Within binary-encounter-Bethe (BEB) theory on Hartree-Fock orbitals with an ωB97M-V threshold, gaseous IrCl(OH) (name: chloro(hydroxo)iridium) (remark: not checked against measurements; its ionization threshold is unsure; Hartree-Fock's electronic state may differ from DFT's) is found to have a maximum total electron ionization cross section σ_max of 9.62 Å² and an electron energy at the ionization cross section maximum of 81 eV.

gaseous SiPh(OMe)2 (name: dimethoxo(phenyl)silicon) was studied in binary-encounter-Bethe (BEB) theory on Hartree-Fock orbitals with an ωB97M-V threshold (remark: not checked against measurements), where its maximum total electron ionization cross section σ_max equals 23.5 Å² and its electron energy at the ionization cross section maximum equals 78 eV.

Within binary-encounter-Bethe (BEB) theory on Hartree-Fock orbitals with an ωB97M-V threshold, gaseous NbO(NH2)3 (name: triamidooxoniobium) (remark: not checked against measurements; Hartree-Fock's electronic state may differ from DFT's; a structure keeps a stray imaginary mode) is found to have a maximum total electron ionization cross section σ_max of 13.0 Å² and an electron energy at the ionization cross section maximum of 83 eV.

Within binary-encounter-Bethe (BEB) theory on Hartree-Fock orbitals with an ωB97M-V threshold, gaseous PtO(OH) (name: hydroxooxoplatinum) (remark: not checked against measurements; its ionization threshold is unsure; Hartree-Fock's electronic state may differ from DFT's) is found to have a maximum total electron ionization cross section σ_max of 8.11 Å² and an electron energy at the ionization cross section maximum of 92 eV.

gaseous GeH3(OiPr) (name: isopropoxygermane) was studied in binary-encounter-Bethe (BEB) theory on Hartree-Fock orbitals with an ωB97M-V threshold (remark: not checked against measurements), where its maximum total electron ionization cross section σ_max equals 13.6 Å² and its electron energy at the ionization cross section maximum equals 76 eV.

gaseous Sn(O2CH)2 (name: bis(formato)tin) was studied in binary-encounter-Bethe (BEB) theory on Hartree-Fock orbitals with an ωB97M-V threshold (remark: not checked against measurements), where its maximum total electron ionization cross section σ_max equals 11.8 Å² and its electron energy at the ionization cross section maximum equals 89 eV.

gaseous AsH(OMe) (name: hydrido(methoxo)arsenic) was studied in binary-encounter-Bethe (BEB) theory on Hartree-Fock orbitals with an ωB97M-V threshold (remark: not checked against measurements), where its maximum total electron ionization cross section σ_max equals 8.38 Å² and its electron energy at the ionization cross section maximum equals 72 eV.

gaseous RhCp(OH2) (name: aqua(cyclopentadienyl)rhodium) was studied in binary-encounter-Bethe (BEB) theory on Hartree-Fock orbitals with an ωB97M-V threshold (remark: not checked against measurements; Hartree-Fock's electronic state may differ from DFT's), where its maximum total electron ionization cross section σ_max equals 20.4 Å² and its electron energy at the ionization cross section maximum equals 74 eV.

Within binary-encounter-Bethe (BEB) theory on Hartree-Fock orbitals with an ωB97M-V threshold, gaseous AlOCl (name: chlorooxoaluminium) (remark: not checked against measurements) is found to have a maximum total electron ionization cross section σ_max of 7.52 Å² and an electron energy at the ionization cross section maximum of 73 eV.

gaseous Hf(NCO)4 (name: tetrakis(isocyanato)hafnium) was studied in binary-encounter-Bethe (BEB) theory on Hartree-Fock orbitals with an ωB97M-V threshold (remark: not checked against measurements; Hartree-Fock's electronic state may differ from DFT's), where its maximum total electron ionization cross section σ_max equals 18.8 Å² and its electron energy at the ionization cross section maximum equals 96 eV.

Within binary-encounter-Bethe (BEB) theory on Hartree-Fock orbitals with an ωB97M-V threshold, gaseous GaClBr (name: bromochlorogallium) (remark: not checked against measurements) is found to have a maximum total electron ionization cross section σ_max of 9.91 Å² and an electron energy at the ionization cross section maximum of 66 eV.

Within binary-encounter-Bethe (BEB) theory on Hartree-Fock orbitals with an ωB97M-V threshold, gaseous AlMe2(NEtMe) (name: (ethylmethylamido)dimethylaluminium) (remark: not checked against measurements) is found to have a maximum total electron ionization cross section σ_max of 19.4 Å² and an electron energy at the ionization cross section maximum of 72 eV.